At the SOGGA level, a neutral Ca-on-Zn antisite defect (CaZn) (8-fold site) in Zn₆Au₃Ca₂ in P31m, #157 (33-atom cell, from the pure elements) (remark: doubtful: it includes the strain energy of another functional's geometry) shows an energy of formation of 0.52 eV.

According to vdW-DF-cx, a Zn₅MnHf₆(001) slab in Immm, #71 (20.5 Å film) (remark: doubtful: it includes the strain energy of another functional's geometry) has a surface energy per unit area of 2.22 J/m^2.

At the PBEsol level, a substitutional Cd impurity at the Al site (CdAl) in AlSr₂O₃H in I4mm, #107 (1 in 9) shows an energy of substitution of 7.09 eV.

At the r2SCAN level, Ni₅GeAs in P4/mmm, #123 shows an electronic density of states near the Fermi level (within about 0.4 eV) of 0.530 states/eV per atom.

At the r2SCAN level, Co4GaGe3 in R3 shows an electronic density of states near the Fermi level (within about 0.4 eV) of 0.369 states/eV per atom, a spin polarisation near the Fermi level of -10.18 % and a maximum site-projected spin moment of 0.859 Bohr magnetons.

At the BEEF-vdW level, a LiPoO₂Br(010) slab in P2₁/m, #11 (8.2 Å film) (remark: doubtful: it includes the strain energy of another functional's geometry) shows a surface energy per unit area of 0.38 J/m^2.

According to r2SCAN+rVV10, a nanosheet of SnWS₂Te₂ in Cm, #8 (3 layers) (remark: doubtful) has an energy of cleavage of 0.42 J/m^2.

According to r2SCAN, a substitutional Zr impurity at the Ca site (ZrCa) in CaWO₄ (calcium tungsten oxide) in C2/c, #15 (1 in 4) has a lattice parameter a of 7.546 angstrom, a unit cell dimension b of 11.02 angstrom, a lattice constant c of 5.266 angstrom, a mean dopant–neighbour distance over the 8 closest atoms of 2.247 angstrom and a relative change in mean atomic volume of -7.032 %.

According to PBEsol, a neutral Zr-site vacancy (VZr) in SnZrRa₂O₆ in Fm3̄m, #225 (40-atom cell) has a M_tot per cell of 4 Bohr magnetons and a maximum site-projected spin moment of 0.323 Bohr magnetons.

According to PBEsol+D3(BJ), K₂SiAs₂ in Ibam, #72 has a theoretical Eg of 0.97 eV.

According to r2SCAN, a NbTi(110) slab in P4/nmm, #129 (9.2 Å film) has an electronic density of states near the Fermi level (within about 0.2 eV) of 1.559 states/eV per atom.

At the HSE06 level, the (101) surface of V8Mo in I4/mmm (11.3 Å film) shows a WF of 3.79 eV.

According to HSE06, a neutral K interstitial in KCu3Se2 in C2/m (36-atom cell, from the pure elements) (remark: doubtful: it includes the strain energy of another functional's geometry) has an energy of formation of 2.32 eV.

At the PBEsol level, Ru₃NbTa in Cmcm, #63 shows an electronic density of states near the Fermi level (within about 0.4 eV) of 0.724 states/eV per atom and an excess enthalpy over a mechanical mixture of I4/mmm Ta₂Ru₃ and I4/mmm Nb₂Ru₃ of 0.038 meV atom⁻¹.

At the PBEsol level, WIr₃ZrHf in R3m, #160 shows a formation energy from the elements of -0.64 eV/atom.

According to MACE-MPA-0 (machine-learned potential), TaTi2Fe in Ama2 (remark: doubtful: it relaxed to a cell whose proportions differ from the given one's by over 8%) has a formation energy from the elements of -0.07 eV/atom.

At the PET-OMat-S (machine-learned potential) level, TiHf₂Ge₂ in P4/mbm, #127 shows a second-order elastic constant C44 of 105.3 GPa, a maximum phonon frequency at Γ (simulation cell) of 271.1 cm⁻¹, a Poisson's ratio (Voigt–Reuss–Hill average) of 0.260, a polycrystalline longitudinal sound velocity of 4.811 km s⁻¹, an isotropic aggregate VS of 2.739 km s⁻¹ and a θD^el of 345.3 K.

According to MS2, a nanosheet of ZrS₂ (zirconium(IV) sulfide) in R3̄m, #166 (2 layers) has a theoretical Eg of 1.38 eV. Experimentally, bulk ZrS2 (P-3m1) has a band gap of 1.7 eV.

According to r2SCAN, a neutral Cu-site vacancy (VCu) in Al₄Cu₂Ir in Cmmm, #65 (28-atom cell) has an average outward displacement of the defect's nearest neighbors of -0.036 angstrom and a maximum atomic displacement in the host lattice of 0.137 angstrom.

At the WC level, an In₂PdPtBa(100) slab in P4/nmm, #129 (4.7 Å film) shows a WF of 2.42 eV.

According to GAM, a RhLaGeO(100) slab in P4/nmm, #129 (6.2 Å film) (remark: doubtful: it includes the strain energy of another functional's geometry) has a surface energy per unit area of 1.03 J/m^2.

At the MS-B86bl level, a neutral Ti-site vacancy (VTi) (next to 6 N) in Ti₃CN₂ in P4/nmm, #129 (48-atom cell) shows an electronic density of states near the Fermi level (within about 0.4 eV) of 0.292 states/eV per atom.

According to HSE06, the (100) surface of TaNb3C2 in Pmn21 (4.6 Å film) (remark: doubtful: it includes the strain energy of another functional's geometry) has a surface energy per unit area of 3.32 J/m^2.

At the SOGGA11 level, a substitutional O impurity at the N site (ON) in Zr₄YN₄ in I4/m, #87 (1 in 16) shows an electronic density of states near the Fermi level (within about 0.4 eV) of 0.361 states/eV per atom.